Compound; Symmetry; Theory; Formation energy [eV per atom]
Sc6Nb3C8; P-31m; PBEsol; -0.62